{"compound": "CrTeO6", "space_group": "Pmn21", "method": "LAK", "remark": "doubtful: it includes the strain energy of another functional's geometry", "heat of formation [eV per atom]": -1.11}
{"compound": "trigonal ordered Cd₀.₅Zn₀.₅Te", "space_group": "P3m1", "method": "PBEsol", "heat of formation [eV per atom]": -0.37}